First-principles data

With r2SCAN+D3(BJ), we obtain for monoclinic HfGe3S2Se6 (Pm, #6) a mass density of 5.599 g cm⁻³, a ⟨dNN⟩ of 2.506 Å, a unit cell dimension a of 6.302 Å, a b-axis length of 3.552 Å, a length of lattice vector c of 12.38 Å and a β (conventional cell) of 90.20 °. Calculations on tetragonal CaCo2SiSb (I4mm, #107) with MACE-MPA-0 (machine-learned potential) yield a C44 of 48.84 GPa, a Poisson's ratio from the Hill-averaged bulk and shear moduli of 0.260, a longitudinal wave velocity of the polycrystalline aggregate of 4.870 km s⁻¹, a polycrystalline transverse sound velocity of 2.773 km s⁻¹ and a Debye temperature ΘD from the average sound velocity of 356.9 K. With r²SCAN, we obtain for orthorhombic Ba2HfTiRh2P4 (C222, #21) an atomic volume of 21.5 Å³ per atom. With SG4, we obtain for trigonal Cu2AuIn2 (P3m1, #156) an atomic volume of 17.5 Å³ per atom. With rigid-ion Morse (force field), we obtain for rhombohedral MgZn3O4 (R-3m, #166) (at a pressure of 2 GPa) an atomic volume of 9.1 Å³ per atom. With r²SCAN, we obtain for monoclinic SrPb5Se6 (C2/m, #12) an atomic volume of 29.8 Å³ per atom. With HSE06, we obtain for cubic N2H8AtCl (F-43m, #216) a theoretical minimum direct band gap of 4.680 eV. Calculations on monoclinic BiSbTe5 (Cm, #8) (-3% strain along [010], no Poisson relaxation) with PET-MAD-S 1.6+D3(BJ) (machine-learned potential) yield a ΔE vs. the undeformed cell of 6.670 meV atom⁻¹ and a uniaxial stress (+ tensile, − compressive) of -1.959 GPa. Calculations on tetragonal KRbGa2Te4 (I422, #97) with HSE06 yield an average electron effective mass of 0.31 mₑ. Calculations on A15 V3Pb (Pm-3n) with SCAN yield a DOS within ~0.2 eV of EF of 1.251 states/eV per atom. With HSE06, we obtain for CaAuZn2Si (I4mm) an atomic volume of 19.1 Å³ per atom. With vdW-DF3-opt1, we obtain for hexagonal calcium telluride (CaTe) (P63/mmc, #194) (+1.5% strain along [1-100], no Poisson relaxation) a ΔE vs. the undeformed cell of 1.478 meV atom⁻¹ and a uniaxial stress (+ tensile, − compressive) of 0.998 GPa. With LDA, we obtain for tetragonal KHCl2 (I4/mcm, #140) an average electron effective mass of 0.40 mₑ. With MACE-MPA-0 (machine-learned potential), we obtain for orthorhombic strontium gallate (SrGa2O4) (Pnma, #62) (lattice parameters set to SrAl2O4 values) a lowest zone-centre optic mode frequency (negative when imaginary) of 93.30 cm-1. Calculations on tetragonal Ba3Lu2O7 (I4/mmm, #139) (at a pressure of 12 GPa) with PBEsol yield an atomic volume of 14.9 Å³ per atom. In experiments on unstrained CuGaS2 (chalcopyrite, I-42d), the band gap is 2.43 eV (direct). Calculations on chalcopyrite CuGaS2 (I-42d) (-1.5% biaxial strain in the (001) plane) with GW (G0W0 from HSE06) yield a theoretical band gap of 2.16 eV.